{"formula": "amorphous InGaZnO4 generated with a cooling rate of 3 K/ps", "case": "O atom (bonded to 1 Ga and 3 Zn; 3.42 Å from the defect) at an O vacancy (charge +2; the missing O was bonded to 2 In and 1 Ga; nearest metals In at 2.5 Å, In at 2.6 Å, Ga at 2.6 Å, Ga at 3.2 Å and Zn at 3.2 Å)", "xc": "LAK on r²SCAN geometries", "remark": "such values missed their lab check; a learned potential made the glass", "C_Q(¹⁷O) [MHz]": -2.26}